Crystal  Space group  Theory  Shear modulus [GPa]  Young's modulus [GPa]
Sr5Bi6NiO12Br6  Amm2, #38  r2SCAN+rVV10  28  71
iron(IV) fluoride  P21/c, #14  r2SCAN+U  14  35
CoNi3  P63/mmc  GGA-PBEsol  90  239
CsGa3Te8Cl12  P1, #1  r2SCAN+rVV10  5  12
ZrMnRu4Ga4  P4/mmm, #123  r²SCAN  90  230
ZrTa3Fe7Co  P3m1, #156  r²SCAN  89  228
YNiZn4  Cmmm, #65  r²SCAN  53  136
monocalcium ferrite  P21, #4  r2SCAN+U  30  72
ordered Zr2Ta0.5Nb0.5N3  R3m, #160  r²SCAN  179  443
Ni4B3  C2/c, #15  r²SCAN  101  265
Na2NiN  P-3m1, #164  r²SCAN  29  74
YCu2O4  C2/c, #15  r2SCAN+U  72  191